Calculations on the reaction Ru(C2H5)Cp(CO)2* → Ru(C2H5)Cp(CO)* + CO* on Ru(0001) precovered with 10.1 O per nm² (slab area 1.59 × 10⁻¹⁴ cm² per cell) with harmonic transition-state theory on RPBE//rev-vdW-DF2 (remark: any barrier to entering the layer is left out; may be too fast, as any rise to the separated fragments isn't counted) yield a log10 of the reactive sticking coefficient at 300 °C, neglecting site blocking by the layer of -23.2.